HfPdAu (C2/m)
functional: r2SCAN
colour CIELAB (L*): 70
colour CIELAB (a*): -4
colour CIELAB (b*): -4
colour CIELAB (C*): 6